Calculated properties

Within B3LYP-D4/C-PCM with no outer waters, the aqueous [Sc(C3H2O4)(H2O)4]⁺ ion (octahedral, singlet, ligand bound by 2 carboxyl O; ligand, in any protonation state: malonate) is found to have a shortest bond length from Sc to the ligand's carboxyl O of 2.015 Å, a longest bond length from Sc to the ligand's carboxyl O of 2.025 Å, a shortest bond length from Sc to water of 2.164 Å and a longest bond length from Sc to water of 2.192 Å.